HSE06 run on SnZnSe2 (R3m, #160) finished: electron band mass = 0.15 m₀
MGGAC run on MgGa2GeN4 (I-42m, #121) finished: electron band mass = 0.22 m₀